Calculated properties

1. N2H4* → NH2NH* + H* on Ru(10-15) with 2.4 nm⁻² of preadsorbed N,N'-dimethylacetamidinate, 1.69 nm² cell, Me-amd: N,N'-dimethylacetamidinate: harmonic transition-state theory on RPBE//rev-vdW-DF2 (remark: the barrier may be too high, as the path starts above the reactants' lowest state; any barrier to entering the layer is left out) log10 of the reaction probability per collision from the gas (300 °C, if the layer doesn't block it) -9.8
2. the reaction Mo(PhEt)2* → Mo(PhEt)* + PhEt* on Mo(110) precovered with 9.1 CO per nm², 1.75 nm² cell, PhEt: ethylbenzene: harmonic transition-state theory on r2SCAN+rVV10//rev-vdW-DF2 (remark: the same calculation in rev-vdW-DF2 missed its lab check on clean surfaces' barriers; the path may rise further; any barrier to entering the layer is left out; only an estimate, as no saddle converged; may be too fast, as any rise to the separated fragments isn't counted) log10 of the reaction probability per collision from the gas (300 °C, if the layer doesn't block it) 0.0